First-principles data

Zr₂Ti₂VN₅ (space group Imm2, orthorhombic), (010)-oriented surface, 6.5 Å film / DFT-PBEsol / surface energy per unit area: 1.43 J m⁻²
CoNiB2 (space group Amm2), (010) surface, 4.4 Å film / DFT-PBE / surface energy per unit area: 2.83 J m⁻²
Ge₃C (space group P-6m2, hexagonal), (11-20)-oriented surface, 5.4 Å film / DFT (LDA) (remark: doubtful: it includes the strain energy of another functional's geometry) / surface energy per unit area: 0.51 J m⁻²
Si₂CGe (space group P3m1, trigonal), (11-20)-oriented surface, 10.3 Å film / PET-OMat-S (machine-learned potential) / surface energy per unit area: 0.18 J m⁻²